Simulation summary

With evGW0@PBEsol, we obtain for Cd3HgZn2Te6 (space group P3m1) a theoretical smallest direct gap of 0.940 eV.